First-principles data

Formula & Space group & System & Method & Remark & Result \\
\hline
tetragonal ordered Si$_{0.5}$Ge$_{2.5}$N$_4$ & No. 82 & neutral V$_\text{Ge}$ (site 1 of 2), 28-atom cell & optB86b-vdW & - & total magnetic moment per cell 4.001 μ_B; highest spin magnetic moment among all atomic sites 0.484 μ_B \\
triclinic GeSi$_5$ & No. 2 & C$_\text{Ge}$, 1 in 4 & PBE+rVV10L & doubtful: it includes the strain energy of another functional's geometry & ΔE$_{sub}$ 1.7 eV \\
w-BN & P63mc & (11-20) surface, 7.6 Å film & r²SCAN & doubtful: it includes the strain energy of another functional's geometry & surface energy γ 2.4 J m-2 \\
tetragonal K$_3$Mn$_2$Cl$_7$ & No. 139 & neutral V$_\text{Cl}$ (site 3 of 3), 24-atom cell, from the pure elements & GGA-PBE & - & formation energy E$_f$ 3.2 eV \\
orthorhombic PtPdGeSi & No. 31 & - & GGA-PBEsol & - & lattice parameter along the a axis 3.568 Å; lattice parameter b 5.698 Å; c lattice constant 6.054 Å; calculated density 10.86 g cm⁻³; mean distance to the closest neighbouring atom 2.450 Å; minimum atomic pair distance r$_{min}$ 2.418 Å \\
CdI2-type TiTe$_2$ & - & I$_\text{Te}$, 1 in 18 & LDA & doubtful: it includes the strain energy of another functional's geometry & ΔE$_{sub}$ -0.7 eV \\
Ga4SeS3 & Cm & sheet, 3 layers & r2SCAN+D3(BJ) & doubtful & E$_{vac}$ − E$_{CBM}$ 3.9 eV \\
orthorhombic ordered Ge$_{0.5}$Si$_{0.5}$O$_2$ & No. 65 & (010)-oriented surface, 12.4 Å film & LAK & doubtful: it includes the strain energy of another functional's geometry & surface energy γ 1.2 J m-2 \\
trigonal Ta$_2$W$_2$CN$_3$ & No. 156 & - & GGA-PBEsol & - & elastic constant C$_{33}$ 813.8 GPa; elastic constant C$_{44}$ 204.0 GPa \\
cubic ordered Sn$_{0.125}$Ge$_{0.875}$ & No. 215 & neutral V$_\text{Ge}$ (next to 4 Ge), 32-atom cell & RPBE & - & D(E) averaged from about 0.4 eV below to about 0.4 eV above E$_F$ 0.244 states/eV per atom \\
rhombohedral Hf$_2$CO & No. 166 & - & MACE-MPA-0 (machine-learned potential) & - & wavenumber of the lowest-lying optical phonon at the Brillouin zone centre (negative if imaginary) 95.29 cm^-1 \\
rhombohedral ordered In$_{0.5}$Ga$_{0.5}$Se & No. 160 & - & PET-MAD-S 1.6 (machine-learned potential) & doubtful: it includes the strain energy of another functional's geometry & ΔH$_f$ -0.7 eV atom⁻¹ \\
cubic GaB$_3$Sb$_4$ & No. 215 & - & GGA-PBEsol & doubtful: the k-mesh, or the interpolation on it, may be too coarse & Vickers hardness predicted by an empirical model 7.767 GPa; longitudinal wave speed c$_L$ in a polycrystal 5.085 km/s; speed of sound (shear waves, polycrystal) 2.925 km/s; Debye temperature Θ$_D$ from the average sound velocity 354.3 K \\
beta-TaNO & P21/c & (010) surface, 10.1 Å film & WC & - & ionization potential (IP) 3.3 eV \\
orthorhombic ordered Ga$_{0.5}$Al$_{0.5}$P & No. 31 & - & GGA-PBEsol & - & ΔH$_f$ -0.5 eV atom⁻¹ \\
hexagonal LaIr$_3$Ge$_2$ & No. 191 & - & r²SCAN & - & lattice parameter along the a axis 5.687 Å; c lattice constant 3.792 Å \\
monoclinic NaH$_3$SeO$_5$ & No. 9 & - & GGA-PBEsol & - & bulk modulus K 25 GPa \\
orthorhombic CdSb & No. 61 & (010)-oriented surface, 8.3 Å film & MACE-MPA-0 (machine-learned potential) & - & surface energy γ 0.3 J m-2 \\
tetragonal MoNiAl$_4$ & No. 139 & - & r²SCAN & - & atomic volume 17 Å³ per atom \\
tetragonal PbTiO$_3$ & No. 99 & neutral Ti$_\text{i}$, 30-atom cell & LDA & - & theoretical widest band gap in the vicinity of the Fermi level 1.517 eV; theoretical E$_{LUMO}$ − E$_{HOMO}$ 0.000 eV \\
monoclinic SnPtS$_4$ & No. 10 & - & MACE-MPA-0+D3(BJ) (machine-learned potential) & - & atomic volume 20 Å³ per atom \\
Ta2TiC3 & P-3m1 & (10-10) surface, 10.9 Å film & GGA-PBE & - & electron work function 4.3 eV \\
monoclinic Si$_2$CO$_6$ & No. 5 & N$_\text{C}$, 1 in 6 & GGA-PBEsol & - & total magnetic moment per cell 1 μ_B; highest spin magnetic moment among all atomic sites 0.221 μ_B \\
cubic SrH$_2$ & No. 225 & (311)-oriented surface, 10.6 Å film & LDA & - & E$_{vac}$ − E$_{CBM}$ 2.6 eV \\